First-principles data

Compound & Symmetry & Case & Method & Remark & Result \\
\hline
SiH₃SiH₂SiH₂–H bond-breaking step Si₃H₈* → SiH₃SiH₂SiH₂* + H* on Si-terminated Mo₃Si(110) with 3.0 CO nm⁻² preadsorbed & - & 1.35 nm² cell & rev-vdW-DF2 & this method missed its lab check on clean surfaces' barriers & reverse activation barrier from the separately adsorbed products 0.22 eV; saddle-point energy with respect to the gaseous reactant -1.95 eV; change in transition-state energy from the clean surface, with both energies relative to the gas 0.04 eV \\
Ni(CO)₄ adsorbate on the NiSi(111) slab with mixed Ni–Si termination and a pre-existing adlayer of 3.5 CH₃ units per nm² & - & 1.16 nm² cell & rev-vdW-DF2 & - & q_Bader(ads) -0.04 e; work function change upon adsorption, ΔΦ 0.01 eV; largest harmonic frequency of the adsorbed species 2099 cm⁻¹ \\
low-cristobalite SiO₂(101) (single-silanol coverage: 4.9 nm⁻²) & - & band of the rock of CH3 bonded to N (mixed with the antisymmetric deformation of CH3 bonded to N; the highest in wavenumber of 3 such; 3 modes per cell) at the reacting site after the step O-H* + HfCp(NMe2)3 → O-Hf(NMe2)3* + CpH, 1.6 nm² cell & r²SCAN+rVV10 & the product may have lower forms & portion of the band attributable to the stated motion 67 % \\
Ir on 1L 1T-PtSe₂ (one adsorbed atom) & - & - & r²SCAN+rVV10 & this method missed its lab check on barriers; the adatom is metastable, as it's lower once it enters or rearranges the surface; it may sink or react before it hops & E_d (hopping, easiest direction) 1.221 eV \\
wurtzite GaN & P63mc & interstitial Ru, charge +1, spin 1/2, about Cs symmetry, nucleus: Ga with 4 N at 1.93 to 1.95 Å, 3.93 Å from the atom with the most spin & r²SCAN on HSE06 geometries & this charge is never the stable one; the isotropic part lacks core polarization; in a test radical the isotropic part was over 25% off the all-electron value & isotropic hf interaction constant a of ⁶⁹Ga 52.8 MHz; anisotropic part (A∥ − a_iso)/2 of the ⁶⁹Ga hyperfine interaction 4.55 MHz \\
amorphous In-Zn-O with In:Zn = 1:1 & - & Zn atom (bonded to 4 O; 2.35 Å from the defect) at an O vacancy (charge +2; the missing O was bonded to 2 In and 2 Zn; nearest metals In at 2.1 Å, In at 2.2 Å, Zn at 2.4 Å, Zn at 2.7 Å and Zn at 3.3 Å) & HSE06 on r²SCAN geometries & such values missed their lab check; a learned potential made the glass & QCC C_Q for Zn-67 -21.3 MHz \\
trimethylindium (TMIn) adsorbed on a bare Ag(111) slab & - & coverage 0.87 per nm², intact & r²SCAN+rVV10 & this method missed its lab check & adsorption energy, negative when adsorption is favourable -1.05 eV \\
monoclinic HfO₂ (1̄11) slab, initially bare and then modified by exchanging O for 2 Cl (3.1 per nm²) & - & recoil ejection of Hf from the surface, kick along the outward normal to the Hf atom, which has 5 Hf-O and 1 Hf-Cl bonds to the surface and lies 2.63 Å below the highest atom, 1.31 nm² cell at 0 K, one trajectory after a recoil of 22.56 eV & r²SCAN molecular dynamics & may be off, as the trajectory didn't conserve energy well & increase in potential energy at t = 456.04 fs 16.27 eV \\
pre-reaction complex of the gas-phase protolysis Ta(CH₃O)₃F₂ + CH₃OH → Ta(CH₃O)₄F + HF & - & singlet & PBE0-D3(BJ)//ωB97X-D3(BJ) & not checked against measurements & relative enthalpy at 298 K (vs. separated reactants) -67.3 kJ mol⁻¹ \\
regular near-interface Si-N bond for nitrided SiO₂ on polar-face 4H-SiC & - & 0.3 Å into the amorphous SiO2 from interface 1, the Si face, (0001), of 4H-SiC against nitrided SiO2, total charge 0, reaction: Si-N + NH3 → Si-NH2 + H-N & r²SCAN + harmonic transition-state theory & one path at one site in one model; more than one step, with one saddle converged; only H's modes are counted, with one too many at the saddle; no tunnelling; not checked against measurements & hydrogen/deuterium rate ratio of the forward reaction at 125 °C 1.2; hydrogen/deuterium rate ratio of the forward reaction at 400 °C 1.1; ratio of reverse rate constants for H and D, k_r(H)/k_r(D), at 125 °C 1.0; ratio of reverse rate constants for H and D, k_r(H)/k_r(D), at 400 °C 1.0 \\
layered hexagonal (held flat) GaN with Mg on 12.5% of the cation sites and W on 4.17% of the cation sites & - & stress-free, one quasi-random Ga40Mg6W2N48 cell & GGA-PBEsol & not checked against measurements & relative energy with respect to the wurtzite phase 314.8 meV per formula unit \\
titanium diffusion along the [1̄11]-tilt Σ13 (431) symmetric grain boundary in bcc Mo & - & - & RPBE & the same calculation in r2SCAN missed its lab check & E_m of the Ti–vacancy complex on Mo sites, ∥ [1̄11] 1.39 eV; E_m of the Ti–vacancy complex on Mo sites, ∥ [25̄7] 1.45 eV; E_m of the Ti interstitial/interstitialcy along [1̄11] 1.07 eV; E_m of the Ti interstitial/interstitialcy along [25̄7] 1.18 eV \\